Simulation summary

Q: What does HISS give for the (110) surface plane of Heusler YCu2In (6.9 Å thick film)?
A: The theoretical bandgap energy is 0.00 eV.

Q: What does HISS give for the (110) surface plane of francium niobium bromide (Fr2NbBr6) (Fm-3m) (11.4 Å thick film)?
A: The WF is 4.70 eV.

Q: What does DFT (PBEsol) give for Co-site vanadium in Mn-Co-Sn compound MnCo2Sn (Fm-3m) (substitution level 1/16) (remark: doubtful)?
A: The density of states N(E) averaged over approximately EF ± 0.4 eV is 0.499 states/eV per atom, the spin polarisation of the electronic states near the Fermi level is 34.44 %, the net spin magnetisation per cell is 36.31 Bohr magnetons and the maximum atom-resolved spin moment is 3.165 Bohr magnetons.

Task: estimate the DFT (PBEsol) result for the (010) surface plane of palladium telluride (Pd4Te) (Fdd2) (9.9 Å thick film).
Answer: average distance from each atom to its closest neighbor 2.645 Å, z_max − z_min of the slab's atomic positions 8.850 Å and shortest interatomic distance d_min 2.617 Å

Task: estimate the DFT (PBEsol) result for the (100) surface plane of strontium magnesium indium germanide (SrMg2InGe) (I4mm) (4.5 Å thick film).
Answer: density of states N(E) averaged over approximately EF ± 0.2 eV 0.548 states/eV per atom

Q: What does DFT (r2SCAN) give for the point defect Bi_Sb in NiAs-type CoSb (P6_3/mmc) (substitution level 1/16)?
A: The ΔE_sub is 0.85 eV.

Q: What does DFT (r2SCAN) give for Sc2PAs (P6_3/mmc)?
A: The cell parameter a is 3.809 Å and the c lattice constant is 12.73 Å.

Task: estimate the DFT (r2SCAN) result for the (11-20) surface plane of Ba-Sr-Mg-In compound BaSr2Mg2In2 (R-3m) (10.4 Å thick film).
Answer: density of states N(E) averaged over approximately EF ± 0.2 eV 0.588 states/eV per atom

Task: estimate the DFT-LDA result for an atomically thin sheet of tantalum telluride (TaTe3) (P2_1/m) (1-layer slab).
Answer: enthalpy of formation -0.17 eV per atom

Task: estimate the hybrid DFT (HSE06) result for the Sr-Ca compound Sr3Ca5 (R-3m) (remark: doubtful: it includes the strain energy of another functional's geometry).
Answer: enthalpy of formation 0.02 eV per atom

Q: What does DFT (r2SCAN) give for K2Rb3AuO2Te (Pmm2)?
A: The Debye temperature derived from elastic moduli is 172.1 K.

Q: What does optB88-vdW give for a (0001) thin film of V-Co compound VCo3 (approximately 14 Å thick, with Ru on the outermost Co sites)?
A: The WF is 5.20 eV.

Task: estimate the hybrid DFT (HSE06) result for the (100) surface plane of Ru-Rh compound RuRh3 (I4/mmm) (7.5 Å thick film) (remark: doubtful: it includes the strain energy of another functional's geometry).
Answer: specific surface energy 2.97 J/m2

Q: What does optB88-vdW give for Cd4ZnSe2Te3 (Imm2) (remark: doubtful: it includes the strain energy of another functional's geometry)?
A: The enthalpy of formation is -0.46 eV per atom.

Q: What does WC give for the (001) surface of LaCo4B4 (P42/n) (7.5 Å film)?
A: The density of states N(E) averaged over approximately EF ± 0.2 eV is 0.631 states/eV per atom.

Task: estimate the HISS result for the (11-20) surface plane of Ge6SiC (R3m) (9.5 Å thick film).
Answer: theoretical bandgap energy 0.46 eV

Task: estimate the hybrid DFT (HSE06) result for the (100) surface plane of magnesium mercury zinc sulfide (Mg2HgZnS4) (I-42m) (14.2 Å thick film).
Answer: ionization energy 6.54 eV

Q: What does DFT (PBEsol) give for the (100) surface plane of barium iridium nickel silicide (BaIrNiSi2) (I-4m2) (8.0 Å thick film)?
A: The density of states N(E) averaged over approximately EF ± 0.2 eV is 0.553 states/eV per atom.

Q: What does PET-MAD-S 1.6 (machine-learned potential) give for the point defect Na_Ta (site 1 of 2) in 6R-TaSe2 (substitution level 1/8) (remark: doubtful: it includes the strain energy of another functional's geometry)?
A: The ΔE_sub is 1.91 eV.

Task: estimate the DFT (PBEsol) result for a neutral Te vacancy (next to 1 La and 5 Y) in LaY3Te4 (Cmmm) (48-atom cell).
Answer: density of states N(E) averaged over approximately EF ± 0.4 eV 0.633 states/eV per atom

Q: What does DFT (r2SCAN) give for francium potassium iron fluoride (Fr2KFeF6) (Fm-3m)?
A: The maximum atom-resolved spin moment is 4.261 Bohr magnetons.

Q: What does DFT (PBEsol) give for the (100) surface plane of Au-Cu compound Au3Cu (I4/mmm) (7.9 Å thick film)?
A: The WF is 5.00 eV.

Q: What does DFT (r2SCAN) give for the point defect S_O in zircon-type LuVO4 (I4_1/amd) (substitution level 1/24)?
A: The ΔE_sub is 4.06 eV.

Q: What does DFT (PBEsol) give for the (100) surface of Ca2Pd3Sb2 (C2/m) (5.0 Å film) (remark: doubtful)?
A: The density of states N(E) averaged over approximately EF ± 0.2 eV is 0.723 states/eV per atom.

Task: estimate the PET-OMAD-S (machine-learned potential) result for the (001) surface plane of V3SiC (Pnma) (11.1 Å thick film).
Answer: specific surface energy 2.72 J/m2

Q: What does PET-OMat-S (machine-learned potential) give for the (010) surface plane of hafnium titanium molybdenum nitride (HfTiMo2N4) (C2/m) (4.3 Å thick film)?
A: The specific surface energy is 1.99 J/m2.

Q: What does rev-vdW-DF2 give for the neutral point defect As_Pt in yttrium platinum arsenide (YPtAs) (P6_3/mmc) (36-atom simulation cell, with respect to the elemental phases) (remark: doubtful: it includes the strain energy of another functional's geometry)?
A: The defect formation energy is 2.22 eV.

Task: estimate the DFT (r2SCAN) result for the point defect Mo_V in fluorite-type VH2 (substitution level 1/16).
Answer: cell parameter a 4.203 Å, average distance from the dopant site to its 8 nearest neighbors 1.871 Å and change in cell volume per atom 1.087 %

Task: estimate the hybrid DFT (HSE06) result for the point defect H_O (next to 1 Ru) in layered perovskite Sr2RuO4 (I4/mmm) (substitution level 1/20) (remark: doubtful: the cells may be in different spin or electronic states, so their differences needn't come from the stated change).
Answer: density of states N(E) averaged over approximately EF ± 0.4 eV 0.310 states/eV per atom

Task: estimate the DFT-LDA result for a neutral Ga-on-Mg antisite (next to 1 Ga, 10 Mg and 1 Mn) in Mg14MnGa (P-6m2) (48-atom cell).
Answer: density of states N(E) averaged over approximately EF ± 0.4 eV 0.480 states/eV per atom, spin polarisation of the electronic states near the Fermi level -24.34 % and maximum atom-resolved spin moment 3.499 Bohr magnetons

Q: What does hybrid DFT (HSE06) give for the point defect La_Ti (6-fold site) in epsilon-TiO (substitution level 1/18) (remark: doubtful: it includes the strain energy of another functional's geometry)?
A: The ΔE_sub is 2.92 eV.

Task: estimate the WC result for the Mo-W-Rh compound Mo3WRh8 (Cm) (remark: doubtful: it includes the strain energy of another functional's geometry).
Answer: enthalpy of formation -0.26 eV per atom